Simulation summary

Formula & Space group & Case & Functional & Result \\
\hline
C$_{2}$CuN$_{2}$Se$_{2}$ & P2$_{1}$/c, #14 & at the lattice parameters of C$_{2}$HgN$_{2}$Se$_{2}$ & r²SCAN & density of states within about 0.4 eV of the Fermi level 0.309 states/eV per atom; spin polarisation near the Fermi level -45.22 %; largest spin moment on one atom 0.330 μB \\
Hf5Al2N3 & R-3m & +1% uniaxial strain along [11-20], other dimensions held & PET-MAD-S 1.6 (machine-learned potential) & energy relative to the unstrained cell 1.357 meV/atom; uniaxial stress, positive in tension 2.938 GPa \\